{"compound": "cubic Ge₃P₄", "space_group": "P4̄3m, #215", "method": "evGW0@r²SCAN", "calculated electronic band gap [eV]": 0.84}